SrAgH3 (Pm-3m) was studied in PBEsol with the coupling to phonons, where its Sommerfeld coefficient γ equals 0.68 mJ/(mol K²). Within PBEsol with the coupling to phonons, Zr<sub>2</sub>Ge (#140) is found to have a Sommerfeld coefficient γ of 4.29 mJ/(mol K²). Within PBEsol with the coupling to phonons, Ti<sub>2</sub>Na<sub>2</sub>As<sub>2</sub>H (#139) is found to have a Sommerfeld coefficient γ of 6.96 mJ/(mol K²). Within PBEsol with the coupling to phonons, Os<sub>2</sub>LaGe<sub>2</sub> (#139) is found to have a Sommerfeld coefficient γ of 8.62 mJ/(mol K²). Within PBEsol with the coupling to phonons, B19 CdAu is found to have a Sommerfeld coefficient γ of 1.74 mJ/(mol K²). Within PBEsol with the coupling to phonons, tetragonal hafnium dihydride is found to have a Sommerfeld coefficient γ of 1.28 mJ/(mol K²). InAuBaSb (#63) was studied in PBEsol with the coupling to phonons, where its Sommerfeld coefficient γ equals 6.70 mJ/(mol K²). Be<sub>3</sub>K<sub>2</sub>As<sub>3</sub> (#189) was studied in PBEsol with the coupling to phonons, where its Sommerfeld coefficient γ equals 16.11 mJ/(mol K²).